Simulation summary

Ru/Si-terminated CsCl-type RuSi(110) precovered with 14.4 Si per nm², with CHCHC adsorbed, periodic surface cell of 0.97 square nanometres by rev-vdW-DF2 => shortest adsorbate-to-substrate C–Si bond distance 1.85 angstrom, max. C-C bond length (adsorbate) 1.49 angstrom, length of the C–H bond in the adsorbed state 1.10 angstrom
hexafluoroacetylacetone (enol) adsorbed on bare β-Si3N4(0001), molecularly adsorbed at 0.67 per nm² by r²SCAN+rVV10 (remark: the surface is metastable, as it has a lower form; at best metastable, as a reacted form is lower in r2SCAN+rVV10) => shortest C(adsorbate)-Si(surface) bond length 1.89 angstrom, shortest O(adsorbate)-Si(surface) bond length 1.71 angstrom, shortest C(adsorbate)-N(surface) bond length 1.43 angstrom